At the PET-MAD-S 1.6 (machine-learned potential) level, trigonal HfZr2CN2 (P-3m1) shows a formation energy of -1.72 eV atom⁻¹.

At the DFT (PBE) level, RuCoSi2 (P21) shows a net magnetic moment μ of 0.18 μ_B/atom.

At the DFT (PBEsol) level, gallium replacing germanium (Ga(Ge)) (site 2 of 2) in tetragonal HfZrGe2O8 (I-4) (substituted fraction x = 1/4) shows a cell spin magnetic moment of 1 μB and a maximum site-projected spin moment of 0.099 μB.

At the revPBE+D3(BJ) level, the (11-20) rhombohedral In3Al2As2Sb3 surface (R3m) (4.4-Å-thick slab) shows an ionization energy of 4.90 eV.

According to HSE06@PBE, the (100) monoclinic ZnSnO3 surface (C2/m) (12.6-Å-thick slab) has a calculated Eg of 2.23 eV. In the lab, ZnSnO3 (phase not stated) shows a band gap of 3.5 eV (1e+20 carriers per cm³).

According to DFT (PBEsol), a neutral Se vacancy in Mg2SSe (P-4m2) (32-atom cell) has a calculated largest energy gap near the Fermi level of 1.857 eV and a calculated energy gap between occupied and unoccupied states of 1.857 eV.

At the Stillinger-Weber (force field) level, monoclinic Cd4ZnSe4S (Cm) shows a bulk modulus of 59 GPa.

At the WC level, the neutral hafnium vacancy (V(Hf)) in trigonal HfZr2N3 (P-3m1) (24-atom supercell, referenced to the pure elements) (remark: doubtful: it includes the strain energy of another functional's geometry) shows an E_form of 3.09 eV.

According to r2SCAN meta-GGA, a neutral vanadium-on-sodium antisite (site 1 of 2) in tetragonal Na3VO4 (I-42m) (32-atom supercell at +2.4% (001) epitaxial strain) has a cell spin magnetic moment of 4 μB and a maximum site-projected spin moment of 1.677 μB.

According to DFT (PBEsol), neutral copper at an interstitial site (Cu(i)) in trigonal In2GaSb3 (P3m1) (24 atoms per supercell) has a maximum displacement of a host atom from its unrelaxed position of 0.095 Å.

At the DFT-LDA level, Sb substituting for Sn in gamma-SnF2 (P41212) (1 in 8) shows a calculated largest energy gap near the Fermi level of 2.276 eV and a calculated energy gap between occupied and unoccupied states of 0.170 eV.

According to DFT (PBEsol), the (100) tetragonal Zr2N surface (P42/mnm) (8.1-Å-thick slab) has an average nearest-neighbor distance of 2.210 Å, a height difference between the highest and lowest nuclei in the film of 6.918 Å and a closest atom–atom distance of 2.123 Å.